Calculated properties

- fluorinated wurtzite ZnO(0001), with 5.6 bridging F per nm², etch step *ZnF2 + *O + HF(g) + H2O(g) → *ZnF2-F + *O-H + H2O(g) (HF splitting its H-F bond over ZnF2 and O, with H2O as the proton's relay), 1.08 nm² surface cell: ωB97M-V//r2SCAN+rVV10 (remark: not checked against measurements; a higher saddle may lie on the way; the barrier may be largely the molecule's release from another site; the polar slab has an unscreened field) barrier height measured from the adsorbed state 1.33 eV, TS energy relative to separated reactants -0.65 eV
- β-Si₃N₄(0001) with 6.0 OH/nm² and 6.0 NH/nm², reaction Ru(PhEt)(Et-chd) → Ru(PhEt)* + Et-chd (Ru(PhEt)(Et-chd) = (1-ethyl-1,4-cyclohexadiene)(ethylbenzene)ruthenium), 1.50 nm² supercell: HSE06-D3(BJ)//r2SCAN+rVV10 (remark: r2SCAN+rVV10 missed its lab check on barriers; a lower path may exist; from a constrained structure, not a true saddle; the slab has a lower form) barrier height measured from the adsorbed state 2.67 eV, TS energy relative to separated reactants 1.71 eV
- clean Si(001)-2×1, with its top three layers of Ge, reaction Si2H6(g) → Si2H5* + H* (dissociative adsorption) at the two atoms of one dimer (bare Ge and bare Ge), 2.36 nm² cell: RPBE//r2SCAN+rVV10 (remark: r2SCAN+rVV10 missed its lab check on barriers) ΔE‡ (from the adsorbed state) 0.62 eV, transition state energy with respect to the isolated reactants 0.85 eV, barrier for the reverse reaction 1.49 eV, overall energy barrier (largest rise from any state to a later one) 0.85 eV
- Ge(100)-(2×1) with two H per dimer, one on each dimer atom, reaction Ge-H* + BCl3 → Ge-BCl2* + HCl, 1.28 nm² supercell: HSE06-D3(BJ)//r2SCAN+rVV10 (remark: r2SCAN+rVV10 missed its lab check on barriers) barrier height measured from the adsorbed state 1.39 eV, TS energy relative to separated reactants 0.97 eV
- a-Al₂O₃ (7.2 OH/nm²), reaction C8H17S* + H* → OctSH at a full inhibitor layer of 1-octanethiol (bound by OctSH + OH* → C8H17S* + H2O; 4.5 per nm²), 1.11 nm² supercell: ωB97M-V//r2SCAN+rVV10 (remark: r2SCAN+rVV10 missed its lab check on layers' densities and losses; one patch of a glass that a learned potential made; the saddle may be that of another motion; the slab has a lower form) energy barrier 1.15 eV
- Si(100)(2×1) with two F atoms per dimer (one on each Si), etch step (*Ge)(*Si)(*SiF)SiF + HF(g) → (*Ge)(*SiF)SiF2 + *SiH (HF breaking the Si-Si back bond; Ge in place of one of the site's Si neighbours), 1.18 nm² surface cell: HSE06-D3(BJ)//r2SCAN+rVV10 (remark: r2SCAN+rVV10 missed its lab check on barriers) barrier height ΔE‡ above the adsorbed pre-reaction complex 1.66 eV, barrier height relative to the separated reactants 1.34 eV, reverse activation barrier 1.93 eV
- pristine (100) surface of TiN, reaction RuCp2 → C10H9Ru* + H* (by C-H scission, with the H going to the surface's N; RuCp2 = bis(cyclopentadienyl)ruthenium) at a full inhibitor layer of ethanol (bound by EtOH → C2H5O* + ½ H2; 6.7 per nm²), less one molecule per cell,, 1.78 nm² supercell: rev-vdW-DF2//r2SCAN+rVV10 (remark: not checked against measurements; a lower path may exist; its electronic state is in doubt) barrier height measured from the adsorbed state 2.55 eV
- Cu₂O(100) slab with 5.6 bridge-bonded OH per nm² (native Cu oxide model), reaction C3H9Si* + H2O → C3H10OSi + H* at a full inhibitor layer of (dimethylamino)trimethylsilane (bound by SiMe3(NMe2) + H* → SiC3H9* + C2H7N; 2.8 per nm²), 1.43 nm² supercell: HSE06-D3(BJ)//r2SCAN+rVV10 (remark: r2SCAN+rVV10 missed its lab check on layers' densities and losses) barrier height measured from the adsorbed state 1.29 eV, TS energy relative to separated reactants 1.22 eV, reaction energy to the adsorbed products, relative to the separated reactants -0.21 eV, overall energy change of reaction from isolated reactants to isolated products 0.70 eV, E_des of the gaseous product 0.91 eV
- otherwise bare GaN(101̄0), reaction In(CH3)2* → InCH3* + CH3* (decomposition of an adsorbed fragment; the group's CH3 moves to a surface Ga atom that is three or more bonds from its site, and its In atom bonds to a surface N atom that is two bonds from its site) at two bonded surface atoms (Ga-H and N-In(CH3)2), 1.32 nm² surface cell: r2SCAN+rVV10 (remark: this method missed its lab check on barriers; the surface rearranged as it relaxed) energy barrier 0.14 eV, barrier for the reverse reaction 0.42 eV
- clean molybdenum (110) surface, reaction Ta(NtBu)(NMe2)3 → C10H26N4Ta* + H* (by C-H scission; Ta(NtBu)(NMe2)3 = (tert-butylimido)tris(dimethylamido)tantalum), 1.12 nm² supercell: r2SCAN+rVV10 (remark: this method missed its lab check on barriers; crowded by its periodic images) barrier height measured from the adsorbed state 0.62 eV, TS energy relative to separated reactants -3.50 eV
- amorphous SiO2 with 4.1 OH per nm², etch step (*O)3SiF + HCl(g) → (*O)2SiClF + *OH (HCl breaking the Si-O back bond), at a site where one Si atom starts bonded to F at 1.58, O at 1.60, O at 1.61, O at 1.63 Å, 1.45 nm² cell: RPBE//r2SCAN+rVV10 (remark: r2SCAN+rVV10 missed its lab check on barriers; one patch of a glass that a learned potential made; one site of one small amorphous model; the reference surface relaxed to a lower form; the surface is metastable, as it has a lower form) barrier height measured from the adsorbed state 1.41 eV, TS energy relative to separated reactants 1.41 eV, reverse activation barrier, Ea,rev 2.04 eV
- bare Ir(111), reaction WCl5 → WCl4* + Cl* (dissociative adsorption), 1.02 nm² cell: r2SCAN+rVV10 (remark: this method missed its lab check on barriers) ΔE‡ (from the adsorbed state) 0.19 eV, transition state energy with respect to the isolated reactants -3.57 eV, barrier for the reverse reaction 0.40 eV